DFT results

According to r2SCAN+rVV10, Pt2Te3S [P63mc] has a density ρ of 9.42 g/cc, a formation energy with respect to competing phases of 83 meV per atom, an atomization energy per atom of 4.15 eV/atom and a density of states at the Fermi level of 0.40 per eV per atom.